Computed values

[r2SCAN+rVV10] Hf₂TaNi (P4/mmm, #123): volume = 17.7 Å³ per atom